[revTPSS] TiSiC2 (P3m1, No. 156) (remark: doubtful): hole eff. mass (directional harmonic avg.) = 1.897 m_e
[r2SCAN] CuK5Se3 (P-62m, No. 189), on the lattice of K5NaSe3 (remark: doubtful): hole eff. mass (directional harmonic avg.) = 3.358 m_e
[PBE] NbAlO4 (P-4m2, No. 115) (remark: doubtful): hole eff. mass (directional harmonic avg.) = 1.043 m_e
[PBE] CrLiAsBr (P3m1, No. 156): hole eff. mass (directional harmonic avg.) = 1.034 m_e, largest atomic spin magnetic moment = 2.895 μB
[PBE+D4] InCu7O4 (C2/m): hole eff. mass (directional harmonic avg.) = 1.418 m_e
[PBE+D3(BJ)] SnTiS4 (P-3m1, No. 164) (remark: doubtful: the gap is so narrow that the bands may be inverted): hole eff. mass (directional harmonic avg.) = 0.643 m_e
[PBE] SnGeSe2, two-dimensional (2D) nanosheet, +1% biaxial strain in its plane: hole eff. mass (directional harmonic avg.) = 0.163 m_e
[PBEsol] GaB3SbN3 (R3m) (remark: doubtful): hole eff. mass (directional harmonic avg.) = 1.762 m_e
[PBE+D3(BJ)] ZnMgS10 (C2/m, No. 12) (remark: doubtful): hole eff. mass (directional harmonic avg.) = 1.532 m_e
[PBE] Li2TaVO6 (P4/m) (remark: doubtful): hole eff. mass (directional harmonic avg.) = 1.875 m_e
[PBE] GeSi5N8 (I-4, No. 82) (remark: doubtful): hole eff. mass (directional harmonic avg.) = 1.348 m_e
[r²SCAN+D3(BJ)] Mo4Se5S3 (Cm), +1% uniaxial strain along [010], other dimensions held: hole eff. mass (directional harmonic avg.) = 0.829 m_e, E_strain = 1.070 meV atom⁻¹, uniaxial normal stress (compression negative) = 1.946 GPa
[LDA] MgCsBr3 (P63/mmc, No. 194): hole eff. mass (directional harmonic avg.) = 1.048 m_e
[r2SCAN] AlInO3 (R3c, No. 161) (remark: doubtful): hole eff. mass (directional harmonic avg.) = 2.741 m_e
[LDA] CrAg2O4 (Cmcm, No. 63): hole eff. mass (directional harmonic avg.) = 1.129 m_e
[PBEsol] 24R-SiC, -0.5% biaxial strain in the (0001) plane: hole eff. mass (directional harmonic avg.) = 0.711 m_e, E_strain = 0.998 meV atom⁻¹, ⟨σ_∥⟩ (tension positive) = -3.039 GPa; vs experiment: unstrained SiC (phase not stated): hole mass 1 m_e